[hybrid DFT (HSE06)] monoclinic La3NSe3 (space group P21/c, No. 14): calculated least direct gap = 2.17 eV, calculated band gap with spin-orbit coupling = 2.01 eV